Calculated properties

Crystal	Space group	System	Theory	Thermoelectric power at room temperature and a carrier density of 1e+18 cm⁻³ [μV/K]	Thermoelectric power at room temperature and a carrier density of 1e+19 cm⁻³ [μV/K]	Thermoelectric power at room temperature and a carrier density of 1e+20 cm⁻³ [μV/K]
Au2P3	C2/m	electrons	HSE06+SOC	-18	-45	-26